First-principles data

| Compound | System | Method | Remark | Arrhenius activation energy of molecular desorption at 250 °C [eV] | log10 k_des (k_des in s⁻¹) for desorption of the intact molecule at 150 °C | log10 k_des (k_des in s⁻¹) for desorption of the intact molecule at 250 °C | log10 k_des (k_des in s⁻¹) for desorption of the intact molecule at 350 °C |
|---|---|---|---|---|---|---|---|
| a-SiO2 with an OH site density of 4.1 sites/nm² | Mo(CO)6 adsorbed on a full inhibitor layer of 1,3-dimethylimidazol-2-ylidene (bound by IMe + H* → C5H9N2*; 0.7 per nm²), lateral cell area: 1.45 nm² | transition-state theory on HSE06-D3(BJ)//r2SCAN+rVV10 | not checked against measurements; one patch of a glass that a learned potential made; the slab has a lower form; with estimated vibrations | 0.55 | 9.8 | 11.1 | 12.0 |